compound & space group & case & theory & remark & result \\
\hline
ordered Ga$_{0.5}$Al$_{0.5}$Sb & P-4m2 & $\mathrm{Rh_{Ga}}$, an ordered alloy, with the pure elements as reservoirs & HSE06 & a lower state may be missing; a hybrid suits this metal reservoir poorly; not checked against measurements & defect formation energy with E$_{F}$ halfway between the VBM and CBM 1.42 eV; favored charge state for the Fermi level at the gap center 0.00 e; defect formation energy of the +1 charge state for E$_{F}$ at the valence band edge 1.20 eV; defect formation energy of the 0 charge state for E$_{F}$ at the valence band edge 1.42 eV \\
rhombohedral barium titanate & R3m & $\mathrm{Nb_{Ba}}$, with the pure elements as reservoirs & rev-vdW-DF2 with HSE06 band edges & not checked against measurements & defect formation energy with E$_{F}$ halfway between the VBM and CBM 1.81 eV; favored charge state for the Fermi level at the gap center 3 e \\
ordered ZnSe$_{0.25}$S$_{0.75}$ & P-43m & $\mathrm{Ga_{Zn}}$, an ordered alloy, with the pure elements as reservoirs & HSE06 & not checked against measurements & defect formation energy with E$_{F}$ halfway between the VBM and CBM 0.40 eV; favored charge state for the Fermi level at the gap center 1 e; defect formation energy of the +1 charge state for E$_{F}$ at the valence band edge -1.12 eV \\
luzonite Ga3AlAs4 & P-43m & interstitial Ar, an ordered alloy, with the pure elements as reservoirs & HSE06 & a lower state may be missing; not checked against measurements & defect formation energy with E$_{F}$ halfway between the VBM and CBM 4.81 eV; favored charge state for the Fermi level at the gap center 0.00 e; defect formation energy of the 0 charge state for E$_{F}$ at the valence band edge 4.81 eV \\
tungsten trioxide & P2$_{1}$/c & $\mathrm{Cd_{W}}$, with the pure elements as reservoirs & rev-vdW-DF2 with HSE06 band edges & not checked against measurements & defect formation energy with E$_{F}$ halfway between the VBM and CBM 9.94 eV; favored charge state for the Fermi level at the gap center 0.00 e \\
silicon carbodiimide nitride & Aea2 & $\mathrm{Cu_{i}}$, with the pure elements as reservoirs & r2SCAN with HSE06 band edges & a lower state may be missing; not checked against measurements & defect formation energy with E$_{F}$ halfway between the VBM and CBM 2.23 eV; favored charge state for the Fermi level at the gap center 1 e \\
ordered AlSb$_{0.5}$As$_{0.5}$ & P-4m2 & $\mathrm{N_{Sb}}$, an ordered alloy, with the pure elements as reservoirs & r2SCAN+rVV10 with HSE06 band edges & not checked against measurements & defect formation energy with E$_{F}$ halfway between the VBM and CBM -0.37 eV; favored charge state for the Fermi level at the gap center 0.00 e \\
ordered In$_{0.25}$Al$_{0.75}$As & P-43m & $\mathrm{Te_{As}}$, an ordered alloy, with the pure elements as reservoirs & r2SCAN with HSE06 band edges & not checked against measurements & defect formation energy with E$_{F}$ halfway between the VBM and CBM 0.45 eV; favored charge state for the Fermi level at the gap center 1 e \\
rhombohedral Bi2Se3 & R-3m & Li on Bi's site, with the pure elements as reservoirs & rev-vdW-DF2 with HSE06 band edges & not checked against measurements & defect formation energy with E$_{F}$ halfway between the VBM and CBM -0.50 eV; favored charge state for the Fermi level at the gap center -2 e \\
ordered Ga$_{0.875}$Al$_{0.125}$As & F-43m & $\mathrm{Li_{Ga}}$, an ordered alloy, on the 24g site with 4 As neighbours at a mean 2.46 Å, with the pure elements as reservoirs & rev-vdW-DF2 with HSE06 band edges & not checked against measurements & defect formation energy with E$_{F}$ halfway between the VBM and CBM 0.56 eV; favored charge state for the Fermi level at the gap center -2 e \\
alpha-tin monoxide & P4/nmm & $\mathrm{C_{i}}$, with the pure elements as reservoirs & HSE06 & an unsure finite-size correction; a lower state may be missing; not checked against measurements & defect formation energy with E$_{F}$ halfway between the VBM and CBM 4.08 eV; favored charge state for the Fermi level at the gap center 2 e; defect formation energy of the +2 charge state for E$_{F}$ at the valence band edge 3.75 eV \\
zinc blende ZnS & F-43m & $\mathrm{B_{i}}$, with the pure elements as reservoirs & rev-vdW-DF2 with HSE06 band edges & a lower state may be missing; not checked against measurements & defect formation energy with E$_{F}$ halfway between the VBM and CBM 4.04 eV; favored charge state for the Fermi level at the gap center 1 e \\
C-type lanthanum oxide & - & $\mathrm{Si_{O}}$, with the pure elements as reservoirs & r2SCAN with HSE06 band edges & an unsure finite-size correction; not checked against measurements & defect formation energy with E$_{F}$ halfway between the VBM and CBM 3.49 eV; favored charge state for the Fermi level at the gap center 5 e \\
rutile germanium dioxide & - & $\mathrm{Fe_{i}}$, in the growth that favours it most, with chemical potentials relative to the elements of -0.22 eV for Fe & r2SCAN with HSE06 band edges & a lower state may be missing; not checked against measurements & defect formation energy with E$_{F}$ halfway between the VBM and CBM 2.51 eV \\
trigonal yttrium oxyfluoride & - & $\mathrm{P_{F}}$, in the growth that favours it most, with chemical potentials relative to the elements of -0.05 eV for P and -4.93 eV for F & r2SCAN with HSE06 band edges & an unsure finite-size correction; not checked against measurements & defect formation energy with E$_{F}$ halfway between the VBM and CBM 4.74 eV \\
rhombohedral lanthanum aluminate & - & $\mathrm{Br_{O}}$, with the pure elements as reservoirs & rev-vdW-DF2 with HSE06 band edges & not converged with the cell's size; not checked against measurements & defect formation energy with E$_{F}$ halfway between the VBM and CBM 6.89 eV; favored charge state for the Fermi level at the gap center 1 e \\
rhombohedral antimony telluride & R-3m & $\mathrm{Be_{Sb}}$, with the pure elements as reservoirs & rev-vdW-DF2 with HSE06 band edges & an unsure finite-size correction; not checked against measurements & defect formation energy with E$_{F}$ halfway between the VBM and CBM 0.13 eV; favored charge state for the Fermi level at the gap center -1 e \\
cubic indium oxide & - & $\mathrm{Mg_{In}}$, on the 24d site with 6 O neighbours at a mean 2.19 Å, with the pure elements as reservoirs & HSE06 & not checked against measurements & defect formation energy with E$_{F}$ halfway between the VBM and CBM -0.21 eV; favored charge state for the Fermi level at the gap center -1 e; defect formation energy of the +1 charge state for E$_{F}$ at the valence band edge -1.34 eV; defect formation energy of the -1 charge state for E$_{F}$ at the valence band edge 1.09 eV \\
ordered In$_{0.25}$Al$_{0.75}$P & P-43m & $\mathrm{Re_{In}}$, an ordered alloy, with the pure elements as reservoirs & HSE06 & a hybrid suits this metal reservoir poorly; not checked against measurements & defect formation energy with E$_{F}$ halfway between the VBM and CBM 2.62 eV; favored charge state for the Fermi level at the gap center 0.00 e; defect formation energy of the +2 charge state for E$_{F}$ at the valence band edge 1.48 eV; defect formation energy of the +1 charge state for E$_{F}$ at the valence band edge 1.75 eV; defect formation energy of the 0 charge state for E$_{F}$ at the valence band edge 2.62 eV; defect formation energy of the -1 charge state for E$_{F}$ at the valence band edge 4.78 eV \\
Zn2SnO4 & P4122 & Be on Zn's site, on the 4a site with 6 O neighbours at a mean 2.13 Å, with the pure elements as reservoirs & r2SCAN with HSE06 band edges & not checked against measurements & defect formation energy with E$_{F}$ halfway between the VBM and CBM -1.60 eV; favored charge state for the Fermi level at the gap center 0.00 e \\
cubic boron nitride & - & $\mathrm{Mn_{i}}$, with the pure elements as reservoirs & rev-vdW-DF2 with HSE06 band edges & a lower state may be missing; not checked against measurements & defect formation energy with E$_{F}$ halfway between the VBM and CBM 11.67 eV; favored charge state for the Fermi level at the gap center 1 e \\
ordered Sc$_{0.125}$Al$_{0.875}$N & Cm & $\mathrm{Ce_{Al}}$, an ordered alloy, on the 2a site with 4 N neighbours at a mean 1.91 Å, with the pure elements as reservoirs & HSE06 & a hybrid suits this metal reservoir poorly; not checked against measurements & defect formation energy with E$_{F}$ halfway between the VBM and CBM 1.18 eV; favored charge state for the Fermi level at the gap center 0.00 e; defect formation energy of the +1 charge state for E$_{F}$ at the valence band edge -1.31 eV; defect formation energy of the 0 charge state for E$_{F}$ at the valence band edge 1.18 eV; defect formation energy of the -1 charge state for E$_{F}$ at the valence band edge 6.24 eV \\
monoclinic As2Se3 & P21/c & interstitial Mn, with the pure elements as reservoirs & HSE06 & a lower state may be missing; a hybrid suits this metal reservoir poorly; not checked against measurements & defect formation energy with E$_{F}$ halfway between the VBM and CBM -0.92 eV; favored charge state for the Fermi level at the gap center 2 e; defect formation energy of the +2 charge state for E$_{F}$ at the valence band edge -2.96 eV; defect formation energy of the 0 charge state for E$_{F}$ at the valence band edge 0.07 eV; defect formation energy of the -1 charge state for E$_{F}$ at the valence band edge 1.76 eV; defect formation energy of the -2 charge state for E$_{F}$ at the valence band edge 3.48 eV \\
B-niobium pentoxide & - & $\mathrm{B_{Nb}}$, with the pure elements as reservoirs & rev-vdW-DF2 with HSE06 band edges & not checked against measurements & defect formation energy with E$_{F}$ halfway between the VBM and CBM 5.06 eV; favored charge state for the Fermi level at the gap center -2 e \\